The (110) surface plane of RhSrKH6 (F-43m) (10.8 Å film) was studied in HSE, where its computed Eg (direct) equals 4.369 eV.
Within rVV10, a 2D sheet of Bi2AuF12 (P-1) (2 layers) (remark: doubtful: the cells may differ in a second way, such as a distortion that only some of them made, so their differences needn't come from the stated change) is found to have a mean layer spacing of 4.407 angstrom.